First-principles data

Formula	Space group	System	Functional	Remark	Result
CdZnSeTe	I2_12_12_1, #24	-	r²SCAN	-	computed largest energy gap near the Fermi level 1.159 eV; computed E_gap (HOMO-LUMO) 1.159 eV
Sc2In3Ga3N8	P3m1, #156	Cd dopant on a Ga site (Cd(Ga)) (site 1 of 3), 1 in every 12 substituted	HSE06	doubtful: the k-mesh, or the interpolation on it, may be too coarse	computed largest energy gap near the Fermi level 1.372 eV
Cs3MnI5	I4/mcm, #140	neutral vacancy on the Cs sublattice (V(Cs)) (11-fold site), 36-atom host supercell	HISS	-	computed largest energy gap near the Fermi level 4.718 eV; total spin magnetic moment of the cell 19 μB; largest local spin magnetic moment μ_spin 4.633 μB
PbN3Br	Pnma	-	revPBE0	-	computed largest energy gap near the Fermi level 4.247 eV; computed E_gap (HOMO-LUMO) 4.247 eV
La2PoH4	R-3m, #166	-	HSE06	-	computed largest energy gap near the Fermi level 2.124 eV; computed E_gap (HOMO-LUMO) 2.124 eV
Rb4IrO4	I4/m, #87	neutral O interstitial (O(i)), 36-atom host supercell	evGW@r2SCAN	not the ground state	computed largest energy gap near the Fermi level 3.212 eV; computed E_gap (HOMO-LUMO) 3.212 eV
SnZrCl6	R-3	neutral Sn vacancy, 32-atom cell	r²SCAN	-	computed largest energy gap near the Fermi level 1.133 eV; computed E_gap (HOMO-LUMO) 0.882 eV
TeSe3O	P1, #1	As dopant on a Se site (As(Se)) (site 4 of 6), 1 in every 18 substituted	HSE06	-	computed largest energy gap near the Fermi level 1.660 eV; computed E_gap (HOMO-LUMO) 0.000 eV
CdZn5O6	C2/m	-	DSH	-	computed largest energy gap near the Fermi level 2.987 eV; computed E_gap (HOMO-LUMO) 2.987 eV
K2Se5	C2/m, #12	neutral vacancy on the K sublattice (V(K)), 28-atom host supercell	HSE06	-	computed largest energy gap near the Fermi level 1.453 eV; computed E_gap (HOMO-LUMO) 0.000 eV
Ba3Ti2PbO9	Amm2, #38	-	DD-RSH-CAM	-	computed largest energy gap near the Fermi level 2.505 eV; computed E_gap (HOMO-LUMO) 2.505 eV
MgAg2SiSSe3	Cm, #8	-	DD-RSH-CAM	-	computed largest energy gap near the Fermi level 2.364 eV; computed E_gap (HOMO-LUMO) 2.364 eV